{"formula": "rhombohedral BaSnPCl", "sg": "R3m, no. 160", "case": "isolated sheet, 1 layer", "xc": "rev-vdW-DF2", "mean NN distance [angstrom]": 2.902, "geometric thickness (center to center of the outermost atoms) [angstrom]": 5.136, "lattice parameter a [angstrom]": 4.265}
{"formula": "monoclinic ZrSnS4", "sg": "P2/m, no. 10", "xc": "rev-vdW-DF2", "enthalpy of formation [eV per atom]": -1.04}
{"formula": "trigonal HfZr2N3", "sg": "P-3m1, no. 164", "xc": "DFT (PBEsol)", "enthalpy of formation [eV per atom]": -1.92}
{"formula": "InGaSSe", "sg": "P-6m2", "xc": "rVV10", "lattice parameter a [angstrom]": 3.890, "unit-cell parameter c [angstrom]": 16.30}
{"formula": "monoclinic ScCu2InO4", "sg": "C2/m, no. 12", "case": "(010) slab, 8.1 Å film", "xc": "DFT (PBEsol)", "calculated minimum direct band gap [eV]": 0.826}
{"formula": "monteponite (CdO)", "case": "neutral H interstitial defect (H_i), 32-atom cell, Cd-rich", "xc": "PET-OMat-S (machine-learned potential)", "formation energy [eV]": 0.45}
{"formula": "MoWTe4", "case": "sheet", "xc": "DFT (PBEsol)", "DOS near EF (about ±0.4 eV) [states/eV per atom]": 0.251, "mixing enthalpy ΔH_mix with respect to MoTe2 and WTe2 in the same 2D structure [meV/atom]": -0.314}
{"formula": "trigonal Al2SeS", "sg": "P-3m1, no. 164", "case": "isolated sheet, 1 layer", "xc": "PBE+D3(BJ)", "cleavage energy Ecl [J m⁻²]": 0.28}
{"formula": "orthorhombic TaNb3N4", "sg": "Pmm2, no. 25", "case": "neutral Nb-on-Ta antisite (NbTa), 32-atom cell, from the pure elements", "xc": "PET-OMat-S (machine-learned potential)", "formation energy [eV]": 0.08}
{"formula": "trigonal Ga4TeSe2S", "sg": "P3m1, no. 156", "case": "Bi-for-Te substitution (BiTe), 1 in 4", "xc": "PBE+D3(BJ)", "lattice parameter a [angstrom]": 3.783, "unit-cell parameter c [angstrom]": 16.16, "⟨d⟩ from the doped site to its 3 NNs [angstrom]": 2.727, "change in average atomic volume [%]": -0.280}
{"formula": "ScAl2Ru3", "sg": "P-3m1", "xc": "DFT (PBE)", "average volume per atom [Å3/atom]": 14.6}
{"formula": "tetragonal HfThSi2O8", "sg": "I-4m2, no. 119", "xc": "DFT (r2SCAN)", "crystal density [g/cm3]": 6.792, "mean NN distance [angstrom]": 1.737, "lattice parameter a [angstrom]": 6.889, "unit-cell parameter c [angstrom]": 6.127, "average bond length from Th to its 8 closest atoms [angstrom]": 2.371, "average bond length from Hf to its 8 closest atoms [angstrom]": 2.242}
{"formula": "orthorhombic BaSn", "sg": "Cmcm, no. 63", "xc": "MS2", "DOS near EF (about ±0.2 eV) [states/eV per atom]": 0.369, "mean Fermi speed [10⁵ m/s]": 3.495}
{"formula": "C15 YAl2", "case": "Zr-for-Y substitution (ZrY), 1 in 8", "xc": "rev-vdW-DF2", "remark": "doubtful: it includes the strain energy of another functional's geometry", "substitution energy E_sub [eV]": 0.27}
{"formula": "triclinic In2Ga5As7", "sg": "P1, no. 1", "case": "neutral In-on-As antisite (InAs) (site 2 of 7), 28-atom cell", "xc": "DFT (PBE)", "mean radial shift ⟨Δr⟩ of the defect's first neighbours (negative if inward) [angstrom]": 0.110, "maximum change in position of a host atom [angstrom]": 0.152}
{"formula": "CaGeSi", "sg": "R3m", "xc": "MACE-MPA-0 (machine-learned potential)", "GH [GPa]": 40.80, "Young's modulus E in the Hill approximation [GPa]": 101.2, "c11 [GPa]": 114.8, "c12 [GPa]": 39.87, "c13 [GPa]": 32.74, "c33 [GPa]": 146.4}
{"formula": "hexagonal CrFeB4", "sg": "P-6m2, no. 187", "case": "neutral missing B atom (VB) (site 1 of 2), 24-atom cell", "xc": "DFT (LDA)", "remark": "doubtful", "net μ_spin per cell [μ_B]": 1.936}
{"formula": "trigonal Zn3S2Se", "sg": "P3m1, no. 156", "case": "In-for-Zn substitution (InZn) (site 6 of 6), 1 in 18", "xc": "rSCAN", "remark": "doubtful: the moment doesn't fit the electron count, so bands are partly filled on this k-mesh", "net μ_spin per cell [μ_B]": 0.875, "maximum atom-resolved spin moment [μ_B]": 0.215}
{"formula": "orthorhombic RhIrO4", "sg": "Cmmm, no. 65", "case": "(100) slab, 6.4 Å film", "xc": "revPBE", "work function φ [eV]": 6.14}
{"formula": "rock-salt TiN", "sg": "Fm-3m", "case": "Nb substituting for Ti, 3.7% Nb", "xc": "DFT (r2SCAN)", "lattice parameter a [angstrom]": 4.247, "⟨d⟩ from the doped site to its 6 NNs [angstrom]": 2.168, "change in average atomic volume [%]": 0.481}
{"formula": "monoclinic Ge9Si", "sg": "Cm, no. 8", "case": "neutral missing Ge atom (VGe) (site 1 of 9), 30-atom cell, Si-rich", "xc": "DFT (r2SCAN)", "remark": "doubtful", "formation energy [eV]": 2.55}
{"formula": "monoclinic Pb3S2Se", "sg": "C2/m, no. 12", "case": "(100) slab, 12.9 Å film", "xc": "PW91", "E_vac − E_CBM [eV]": 3.64}
{"formula": "monoclinic BiSbSeTe2", "sg": "P21/m, no. 11", "case": "isolated sheet, 1 layer", "xc": "r²SCAN+rVV10", "electron band mass [m0]": 0.11}
{"formula": "rhombohedral Sc2O3", "sg": "R-3c, no. 167", "case": "(10-11) slab, 8.9 Å film", "xc": "WC", "remark": "doubtful: it includes the strain energy of another functional's geometry", "γ_surf [J m⁻²]": 1.89}